[r²SCAN+rVV10] a-SiO2 with a free-OH surface coverage of 1.4 groups/nm², etch step (*O)3Si(OH) + HCl(g) → (*O)3SiCl + H2O(g) (HCl replacing OH), scission of the 1.62 Å bond at the Si with starting Si-O bonds of 1.62, 1.63, 1.65 and 1.66 Å, in-plane cell area 1.45 nm² (remark: one patch of a glass that a learned potential made; one site of one small amorphous model; the surface is metastable, as it has a lower form): zero-point contribution to the activation barrier measured from the adsorbed reactant = 0.04 eV, zero-point correction to the barrier measured from the separated reactants = 0.08 eV, ΔZPE_ads (before reaction) = 0.05 eV, ΔZPE of reaction (isolated reactants to isolated products) = 0.05 eV
[r²SCAN+rVV10] Ti-substituted W(110) with 25% Ti in the first atomic layer (remark: the added element's arrangement is assumed): first moment of the d-projected DOS of top-layer Ti, relative to the Fermi level = 1.31 eV, first moment of the d-projected DOS of top-layer W, relative to the Fermi level = 0.13 eV
[rev-vdW-DF2] Rh(211) bearing a layer of Rh adatoms, in-plane cell area 1.07 nm² (remark: lies above a mixture of thinner and denser layers in rev-vdW-DF2): WF at 13.1 per nm² = 5.08 eV, average net Bader charge on each adsorbate at 13.1 nm^-2 = -0.03 e, WF at 15.0 per nm² = 5.08 eV, average net Bader charge on each adsorbate at 15.0 nm^-2 = -0.03 e
[LAK on r²SCAN geometries] SnO2:As (P42/mnm, 6.25% of the Sn sublattice, [As] = 1.7×10²¹ cm⁻³), neutral dopants in a periodic supercell, undoped r2SCAN lattice parameters, without SOC (remark: not checked against measurements; the mass is rough, as the band is strongly mixed): doped-to-undoped band velocity ratio at the Fermi surface, corrected for supercell band folding = 0.96